Task: estimate the rev-vdW-DF2 with HSE06 band edges result for the Cᵢ defect in quartz-type germanium oxide (μ_i = μ_i(pure element) for every species) (remark: a lower state may be missing; not checked against measurements).
Answer: midgap formation energy 2.63 eV and q minimizing the formation energy E_f(q) at E_F = E_g/2 above the VBM 2 e

Task: estimate the r²SCAN with HSE06 band edges result for F on C's site in B4C in Cm (on the 2a site with 4 B neighbours at a mean 1.56 Å, with the pure elements as reservoirs) (remark: not checked against measurements).
Answer: midgap formation energy 1.25 eV and q minimizing the formation energy E_f(q) at E_F = E_g/2 above the VBM -1 e

Q: What does rev-vdW-DF2 with HSE06 band edges give for the Ga_Nb defect in rhombohedral LN in R3c (μ_i = μ_i(pure element) for every species) (remark: not checked against measurements)?
A: The midgap formation energy is 5.41 eV and the q minimizing the formation energy E_f(q) at E_F = E_g/2 above the VBM is -2 e.

Q: What does DFT-HSE06 give for the Sb_In defect in ordered In₀.₇₅Al₀.₂₅As in P-43m (atomically ordered alloy, each species in equilibrium with its pure elemental phase) (remark: not checked against measurements)?
A: The midgap formation energy is 1.55 eV, the q minimizing the formation energy E_f(q) at E_F = E_g/2 above the VBM is 2 e, the defect formation energy of the +2 charge state for E_F at the valence band edge is 0.52 eV and the defect formation energy of the +1 charge state for E_F at the valence band edge is 1.25 eV.

Task: estimate the rev-vdW-DF2 with HSE06 band edges result for the Si_Se defect in monoclinic arsenic(III) selenide (at the 4e position coordinated by 2 As atoms, mean bond length 2.43 Å, using elemental reservoirs) (remark: not checked against measurements).
Answer: midgap formation energy 1.76 eV and q minimizing the formation energy E_f(q) at E_F = E_g/2 above the VBM 0.00 e

Q: What does DFT-HSE06 give for the Se_O defect in alpha-aluminium oxide (μ_i = μ_i(pure element) for every species) (remark: not checked against measurements)?
A: The midgap formation energy is 9.18 eV, the q minimizing the formation energy E_f(q) at E_F = E_g/2 above the VBM is 0.00 e and the defect formation energy of the 0 charge state for E_F at the valence band edge is 9.18 eV.

Q: What does r²SCAN with HSE06 band edges give for the Siᵢ defect in ordered In₀.₁₂₅Al₀.₈₇₅N in Cm (atomically ordered alloy, each species in equilibrium with its pure elemental phase) (remark: a lower state may be missing; the guest may have taken a host atom's site; not converged with the cell's size; an unsure finite-size correction; not checked against measurements)?
A: The midgap formation energy is 4.92 eV and the q minimizing the formation energy E_f(q) at E_F = E_g/2 above the VBM is 4 e.

Task: estimate the rev-vdW-DF2 with HSE06 band edges result for the Ti_Y defect in YAl₃N₄ in Cm (atomically ordered alloy, each species in equilibrium with its pure elemental phase) (remark: not checked against measurements).
Answer: midgap formation energy -1.83 eV and q minimizing the formation energy E_f(q) at E_F = E_g/2 above the VBM 1 e

Task: estimate the DFT-HSE06 result for the As_Si defect in zirconium orthosilicate in I4₁/amd (μ_i = μ_i(pure element) for every species) (remark: not checked against measurements).
Answer: midgap formation energy 5.56 eV, q minimizing the formation energy E_f(q) at E_F = E_g/2 above the VBM 1 e, defect formation energy of the +1 charge state for E_F at the valence band edge 2.33 eV and defect formation energy of the -1 charge state for E_F at the valence band edge 11.09 eV

Task: estimate the r²SCAN with HSE06 band edges result for the Cr_La defect in hexagonal lanthanum(III) oxide (μ_i = μ_i(pure element) for every species) (remark: not checked against measurements).
Answer: midgap formation energy 4.47 eV and q minimizing the formation energy E_f(q) at E_F = E_g/2 above the VBM 1 e

Q: What does r²SCAN with HSE06 band edges give for the Hf_Zr defect in baddeleyite (zirconium oxide) (μ_i = μ_i(pure element) for every species) (remark: not checked against measurements)?
A: The midgap formation energy is -0.16 eV and the q minimizing the formation energy E_f(q) at E_F = E_g/2 above the VBM is 0.00 e.

Task: estimate the DFT-HSE06 result for the Asᵢ defect in 2H-tungsten diselenide in P6₃/mmc (μ_i = μ_i(pure element) for every species) (remark: a lower state may be missing; not checked against measurements).
Answer: midgap formation energy 4.00 eV, q minimizing the formation energy E_f(q) at E_F = E_g/2 above the VBM -1 e, defect formation energy of the +2 charge state for E_F at the valence band edge 4.15 eV, defect formation energy of the 0 charge state for E_F at the valence band edge 4.26 eV and defect formation energy of the -1 charge state for E_F at the valence band edge 4.76 eV